DD-r2SCAN run on InP, copper atom occupying an indium lattice site (CuIn), N↑ − N↓ equivalent to 2 μB at q = 0 and 1 μB at q = -1 (remark: such values missed their lab check) finished: photon energy of vertical emission on electron capture at charge 0, if radiative = 1.05 eV, vertical photoionisation energy for electron release from charge state -1 = 1.23 eV, E_em for hole capture at q = -1 (vertical, if radiative) = 0.25 eV, vertical absorption energy for exciting a valence band electron to the defect at charge 0 = 0.43 eV
HISS run on ZrHfO4 in Pc, no. 7, nitrogen atom occupying an oxygen lattice site (NO), on the O site with 2 Hf + 2 Zr neighbours at a mean 2.19 Å, and after electron capture on the O site with 2 Hf + 2 Zr neighbours at a mean 2.19 Å, net spin 0 μB at charge +5 and 1 μB at charge +4, metastable at charge +4 (remark: it has rearranged away from the named sites; one charge is never the lowest (negative U); an unsure charge correction; a lower structure may be missing; such values missed their lab check) finished: photon energy of vertical emission on electron capture at charge +5, if radiative = 0.58 eV, vertical photoionisation energy for electron release from charge state +4 = 3.44 eV
HISS run on tetragonal SrTiO3 in I4/mcm, Pd on Ti's site, net spin 0 μB at charge 0 and 1 μB at charge -1 (remark: depends on the cell's size; may include a distortion of the host itself; such values missed their lab check) finished: photon energy of vertical emission on electron capture at charge 0, if radiative = 0.12 eV, vertical photoionisation energy for electron release from charge state -1 = 2.85 eV, E_em for hole capture at q = -1 (vertical, if radiative) = 1.21 eV, vertical absorption energy for exciting a valence band electron to the defect at charge 0 = 3.94 eV
HISS run on monoclinic HfO2 in P21/c, C on O's site next to a vacancy of O, on the O site with 4 Hf neighbours at a mean 2.20 Å and the O site with 3 Hf neighbours at a mean 2.08 Å, net spin 0 μB at charge +2 and 1 μB at charge +1, in a metastable form at charge +1 (remark: it has rearranged away from the named sites; one charge is never the lowest (negative U); such values missed their lab check) finished: photon energy of vertical emission on electron capture at charge +2, if radiative = 0.21 eV, vertical photoionisation energy for electron release from charge state +1 = 2.96 eV
HISS run on Si2N2O in Cmc21, Cr on Si's site, net spin 3 μB at charge -1 and 4 μB at charge -2 (remark: such values missed their lab check) finished: photon energy of vertical emission on electron capture at charge -1, if radiative = 0.95 eV, vertical photoionisation energy for electron release from charge state -2 = 3.07 eV, E_em for hole capture at q = -2 (vertical, if radiative) = 4.36 eV, vertical absorption energy for exciting a valence band electron to the defect at charge -1 = 6.48 eV
HSE run on beta-Ga2O3 in C2/m, interstitial H next to interstitial O, net spin 1 μB at charge 0 and 0 μB at charge -1, in a metastable form at charge 0 (remark: one charge is never the lowest (negative U); such energies were too low in their lab check) finished: photon energy of vertical emission on electron capture at charge 0, if radiative = 0.07 eV, vertical photoionisation energy for electron release from charge state -1 = 3.88 eV
HISS run on ZnO, arsenic atom occupying an oxygen lattice site (AsO), N↑ − N↓ equivalent to 1 μB at q = 0 and 0 μB at q = -1 (remark: such values missed their lab check) finished: photon energy of vertical emission on electron capture at charge 0, if radiative = 0.23 eV, vertical photoionisation energy for electron release from charge state -1 = 1.65 eV, E_em for hole capture at q = -1 (vertical, if radiative) = 1.81 eV, vertical absorption energy for exciting a valence band electron to the defect at charge 0 = 3.23 eV
r²SCAN run on cubic Y2O3, yttrium vacancy (VY), at the Y site with 6 O neighbors (average distance 2.28 Å), spin moment 1 μB in the 0 charge state and 0 μB in the -1 charge state (remark: one charge is never the lowest (negative U); such energies were too low in their lab check) finished: photon energy of vertical emission on electron capture at charge 0, if radiative = 2.01 eV, vertical photoionisation energy for electron release from charge state -1 = 4.46 eV